Calculated properties

ThCr2Si2-type YIr2Si2, neutral Si_Ir center, 25-atom cell, μ_i = μ_i(pure element) by PET-MAD-S 1.6 (machine-learned potential) => energy of formation 2.6 eV